Calculated properties

* GaZn₂AgO₄ (#121), (100) facet, 12.0 Å film: DFT-HSE06 mean distance to the nearest neighbour 1.915 Å, distance between the film's outermost nuclei 11.59 Å, shortest distance between two atoms 1.786 Å
* Sn₃S₃Se₂Te (#8), isolated sheet, 1 layer: HSE06+D3 mean distance to the nearest neighbour 2.639 Å, height between the outermost atoms 3.298 Å, lattice constant a 3.784 Å, lattice constant b 19.58 Å
* NiPd₂VGe₂ (#11), (001) facet, 14.4 Å film: DFT-PBEsol mean distance to the nearest neighbour 2.446 Å, distance between the film's outermost nuclei 13.75 Å, shortest distance between two atoms 2.352 Å
* Sc2InN3 (Pmmn), (010) surface, 9.1 Å film: DFT-HSE06 mean distance to the nearest neighbour 2.214 Å, distance between the film's outermost nuclei 6.903 Å, shortest distance between two atoms 2.164 Å
* ZrYAs (#129), (100) facet, 10.2 Å film: DFT-r2SCAN mean distance to the nearest neighbour 2.909 Å, distance between the film's outermost nuclei 8.459 Å, shortest distance between two atoms 2.844 Å
* ZnSrO₂ (#33), (010) facet, 10.8 Å film: DFT-PBEsol mean distance to the nearest neighbour 2.025 Å, distance between the film's outermost nuclei 9.250 Å, shortest distance between two atoms 1.871 Å
* V₂Sc₂O₇ (#12), (010) facet, 13.3 Å film: DFT-HSE06 mean distance to the nearest neighbour 1.833 Å, distance between the film's outermost nuclei 12.12 Å, shortest distance between two atoms 1.733 Å
* Zn₂Pt₂Ba (#139), (100) facet, 6.5 Å film: DFT-r2SCAN mean distance to the nearest neighbour 2.687 Å, distance between the film's outermost nuclei 4.249 Å, shortest distance between two atoms 2.516 Å
* SnInAu₂Ba (#119), (100) facet, 6.9 Å film: DFT-r2SCAN mean distance to the nearest neighbour 2.907 Å, distance between the film's outermost nuclei 4.962 Å, shortest distance between two atoms 2.717 Å
* FeAsTe (P21/c), (110) surface, 8.2 Å film: DFT-r2SCAN mean distance to the nearest neighbour 2.407 Å, distance between the film's outermost nuclei 8.578 Å, shortest distance between two atoms 2.283 Å
* NiAgCu5 (I4mm), (100) surface, 6.6 Å film: DFT-PBEsol mean distance to the nearest neighbour 2.441 Å, distance between the film's outermost nuclei 5.633 Å, shortest distance between two atoms 2.366 Å
* MoNbN (#129), (110) facet, 8.7 Å film: DFT-r2SCAN mean distance to the nearest neighbour 2.122 Å, distance between the film's outermost nuclei 6.856 Å, shortest distance between two atoms 2.076 Å
* Cr3Co, (001) film, about 8 Å thick ({110} on the underlying cubic axes), with Cu for the outermost Co: DFT-PBEsol (remark: doubtful) mean distance to the nearest neighbour 2.378 Å, height between the outermost atoms 6.091 Å, distance from a replaced site to the nearest atom of the rest of the film 2.435 Å
* Ir₅NbTa₄ (#123), (110) facet, 8.1 Å film: DFT-r2SCAN mean distance to the nearest neighbour 2.676 Å, distance between the film's outermost nuclei 6.284 Å, shortest distance between two atoms 2.602 Å
* IrScLiSb (#216), (110) facet, 11.3 Å film: DFT-r2SCAN mean distance to the nearest neighbour 2.675 Å, distance between the film's outermost nuclei 12.09 Å, shortest distance between two atoms 2.541 Å
* IrNb₈ (#139), (110) facet, 13.7 Å film: DFT-r2SCAN mean distance to the nearest neighbour 2.774 Å, distance between the film's outermost nuclei 11.36 Å, shortest distance between two atoms 2.732 Å
* Al₃Ti₂ (#139), (100) facet, 4.2 Å film: DFT-r2SCAN mean distance to the nearest neighbour 2.691 Å, distance between the film's outermost nuclei 2.739 Å, shortest distance between two atoms 2.538 Å
* Cd₅SSe₄ (#71), (100) facet, 5.9 Å film: DFT-r2SCAN mean distance to the nearest neighbour 2.750 Å, distance between the film's outermost nuclei 4.011 Å, shortest distance between two atoms 2.646 Å
* V2FePt3 (Cmmm), (010) surface, 22.6 Å film: DFT-r2SCAN (remark: not the ground state; doubtful) mean distance to the nearest neighbour 2.675 Å, distance between the film's outermost nuclei 21.32 Å, shortest distance between two atoms 2.610 Å
* Fe6AlSi5 (Immm), (001) surface, 17.5 Å film: DFT-PBEsol mean distance to the nearest neighbour 2.361 Å, distance between the film's outermost nuclei 15.78 Å, shortest distance between two atoms 2.342 Å
* CuAlSTe (Cc), (010) surface, 11.9 Å film: DFT-HSE06 mean distance to the nearest neighbour 2.352 Å, distance between the film's outermost nuclei 11.05 Å, shortest distance between two atoms 2.247 Å
* CrSeBr (Pmmn), sheet, 2 layers: rVV10 mean distance to the nearest neighbour 2.543 Å, height between the outermost atoms 13.60 Å, mean spacing of the layers 7.843 Å
* Al₄GaAs₃Sb₂ (#119), (100) facet, 6.2 Å film: DFT-HSE06 mean distance to the nearest neighbour 2.500 Å, distance between the film's outermost nuclei 4.847 Å, shortest distance between two atoms 2.451 Å
* Al6PAs5 (Cm), (010) surface, 6.0 Å film: DFT-PBEsol mean distance to the nearest neighbour 2.418 Å, distance between the film's outermost nuclei 4.450 Å, shortest distance between two atoms 2.387 Å
* ScAsSe (#62), (001) facet, 13.6 Å film: DFT-HSE06 mean distance to the nearest neighbour 2.605 Å, distance between the film's outermost nuclei 12.70 Å, shortest distance between two atoms 2.500 Å
* Pd₂ZrMg (#225), (110) facet, 6.9 Å film: DFT-r2SCAN mean distance to the nearest neighbour 2.734 Å, distance between the film's outermost nuclei 4.902 Å, shortest distance between two atoms 2.678 Å
* Mo₂Ti₃WC₆ (#12), (110) facet, 8.6 Å film: DFT-r2SCAN mean distance to the nearest neighbour 2.028 Å, distance between the film's outermost nuclei 7.823 Å, shortest distance between two atoms 1.919 Å
* Sc3Pt2 (P-3m1), (10-10) surface, 11.8 Å film: DFT-r2SCAN mean distance to the nearest neighbour 2.696 Å, distance between the film's outermost nuclei 10.31 Å, shortest distance between two atoms 2.635 Å
* Ga₄MgSr, film with its surfaces parallel to the (101̄0) planes, about 12 Å thick (on the ordered crystal's own axes), with Pb for the outermost Ga: DFT-PBEsol mean distance to the nearest neighbour 2.849 Å, height between the outermost atoms 10.90 Å, distance from a replaced site to the nearest atom of the rest of the film 2.859 Å
* Ni₂RhNb (#59), (100) facet, 8.5 Å film: DFT-r2SCAN mean distance to the nearest neighbour 2.547 Å, distance between the film's outermost nuclei 6.402 Å, shortest distance between two atoms 2.531 Å
* Al₂ScSi₂ (#164), (101̄1) facet, 9.3 Å film: DFT-r2SCAN mean distance to the nearest neighbour 2.505 Å, distance between the film's outermost nuclei 7.542 Å, shortest distance between two atoms 2.410 Å
* InAu₅Pd₆ (#71), (001) facet, 12.5 Å film: DFT-r2SCAN mean distance to the nearest neighbour 2.755 Å, distance between the film's outermost nuclei 10.74 Å, shortest distance between two atoms 2.708 Å